Computed values

At the DFT (r2SCAN) level, ZrNbCN (R3m) shows a D(E) averaged from about 0.4 eV below to about 0.4 eV above EF of 0.319 states/eV per atom.
According to DFT (LDA), TiMoSi₂ (Pmn2₁) has a D(E) averaged from about 0.4 eV below to about 0.4 eV above EF of 0.611 states/eV per atom.
At the DFT-PBE level, Ba₂AlSb (Amm2) (remark: doubtful: the average over energy may be far from the value at the Fermi level itself, and can even change the other way) shows a D(E) averaged from about 0.4 eV below to about 0.4 eV above EF of 0.718 states/eV per atom.
At the DFT-PBE level, a neutral missing W atom (Va_{W}) (site 1 of 2) in VW₂N₃ (Amm2) (supercell size: 30 atoms) shows a D(E) averaged from about 0.4 eV below to about 0.4 eV above EF of 0.338 states/eV per atom.
According to DFT (r2SCAN), WSiC₂ (P6₃mc) has a D(E) averaged from about 0.4 eV below to about 0.4 eV above EF of 0.358 states/eV per atom.
According to r2SCAN+rVV10, a neutral Nb vacancy (site 2 of 2) in Nb2WMoSe8 (Pmm2) (24-atom cell) has a D(E) averaged from about 0.4 eV below to about 0.4 eV above EF of 0.261 states/eV per atom.
According to DFT-PBEsol, a substitutional Sn impurity at the Cr site (Sn_{Cr}) in fcc chromium dihydride (1 of 8 replaced) (remark: not the ground state) has a D(E) averaged from about 0.4 eV below to about 0.4 eV above EF of 0.446 states/eV per atom, a spin polarisation near the Fermi level of 33.91 %, a total spin moment per cell of 18.99 μ_B and a maximum local spin moment of 2.608 μ_B.
At the DFT-PBE level, a neutral missing Al atom (v_{Al}) in khatyrkite (Al₂Cu) (supercell size: 24 atoms) shows a D(E) averaged from about 0.4 eV below to about 0.4 eV above EF of 0.385 states/eV per atom.
According to DFT-PBEsol, a substitutional Ni impurity at the Pd site (Ni_{Pd}) in LuPd₃ (Pm-3m) (1 of 24 replaced) (remark: doubtful) has a D(E) averaged from about 0.4 eV below to about 0.4 eV above EF of 0.516 states/eV per atom, a spin polarisation near the Fermi level of -9.78 %, a total spin moment per cell of 0.705 μ_B and a maximum local spin moment of 0.364 μ_B.
According to DFT (LDA), neutral Cu in an interstitial position (Cuᵢ) in TaMoSe₃Te (P3m1) (supercell size: 24 atoms) has a D(E) averaged from about 0.4 eV below to about 0.4 eV above EF of 0.434 states/eV per atom.
According to optB88-vdW, a substitutional Ge impurity at the P site (Ge_{P}) (site 2 of 2) in B₆N₃AsP₂ (Cm) (1 of 4 replaced) has a D(E) averaged from about 0.4 eV below to about 0.4 eV above EF of 0.048 states/eV per atom.
At the DFT-PBEsol level, AuCo3Sn4 (P2/m) shows a D(E) averaged from about 0.4 eV below to about 0.4 eV above EF of 0.747 states/eV per atom.
According to DFT-PBEsol, ordered Ga₀.₅Al₀.₅ (C2/m) has a D(E) averaged from about 0.4 eV below to about 0.4 eV above EF of 0.400 states/eV per atom.
At the PBE+D3(BJ) level, a neutral Zr-on-Hf antisite defect (Zr_{Hf}) in ordered Hf₀.₅Zr₀.₅SeTe (P2/m) (supercell size: 24 atoms) shows a D(E) averaged from about 0.4 eV below to about 0.4 eV above EF of 0.253 states/eV per atom.
According to DFT-PBEsol, a neutral As-on-Ga antisite defect (As_{Ga}) in La₂GaAl₂As (Imm2) (supercell size: 30 atoms) has a D(E) averaged from about 0.4 eV below to about 0.4 eV above EF of 0.395 states/eV per atom.
At the DFT-PBEsol level, S substituting for C (site 3 of 3) in GeSi8C3 (P3m1) (1 in 9) shows a D(E) averaged from about 0.4 eV below to about 0.4 eV above EF of 0.197 states/eV per atom.
At the DFT-PBE level, a neutral missing Sn atom (v_{Sn}) (site 1 of 2) in PdAuSn₈ (C2) (supercell size: 30 atoms) shows a D(E) averaged from about 0.4 eV below to about 0.4 eV above EF of 0.448 states/eV per atom.
At the DFT-PBE level, Be (Cmcm) shows a D(E) averaged from about 0.4 eV below to about 0.4 eV above EF of 0.066 states/eV per atom, a Drude plasma energy ħω_p averaged over directions of 5.634 eV and a direction-averaged resistivity scaling figure of merit (ρ0λ) of 19.57 10⁻¹⁶ Ω m².
At the DFT (LDA) level, a substitutional Si impurity at the Al site (Si_{Al}) (next to 4 Cu and 4 Ir) in IrCoCuAl₃ (P4mm) (1 of 12 replaced) shows a D(E) averaged from about 0.4 eV below to about 0.4 eV above EF of 0.349 states/eV per atom, a total spin moment per cell of 0.005 μ_B and a maximum local spin moment of 0.001 μ_B.
In the lab, FeGe (P6/mmm) shows an ordered moment of 1.7 μB (hexagonal, for Fe, neutron diffraction). At the SCAN level, hexagonal iron germanide shows a D(E) averaged from about 0.4 eV below to about 0.4 eV above EF of 0.572 states/eV per atom, a spin polarisation near the Fermi level of -1.83 % and a maximum local spin moment of 2.201 μ_B.
According to DFT-PBEsol, a neutral Mn vacancy in MnGa4 (Im-3m) (30-atom cell) has a D(E) averaged from about 0.4 eV below to about 0.4 eV above EF of 0.427 states/eV per atom, a spin polarisation near the Fermi level of 6.84 %, a total spin moment per cell of 1.181 μ_B and a maximum local spin moment of 0.731 μ_B.
According to DFT-PBEsol, a substitutional Sn impurity at the Si site (Sn_{Si}) (next to 4 Co) in Co₂NiSi₆ (C2/m) (1 of 24 replaced) has a D(E) averaged from about 0.4 eV below to about 0.4 eV above EF of 0.241 states/eV per atom.
According to DFT-PBEsol, a neutral Ga-on-As antisite in InGaNAs (R3m) (28-atom cell) has a D(E) averaged from about 0.4 eV below to about 0.4 eV above EF of 0.150 states/eV per atom.
According to DFT-PBEsol, SnWS₂Te₂ (P3m1) has a D(E) averaged from about 0.4 eV below to about 0.4 eV above EF of 0.410 states/eV per atom.